formula, symmetry, theory, result
BaTiGe2O7, C2, DFT (r2SCAN), mean Bader charge (Ba) 1.62 e; mean Bader charge (Ti) 2.40 e; mean Bader charge (Ge) 2.47 e; mean Bader charge (O) -1.28 e
SrPtSbO6, P312, DFT (r2SCAN), resistivity times mean free path along worst axis 65.7 ×10⁻¹⁶ Ω m²; spin polarisation of current -100 %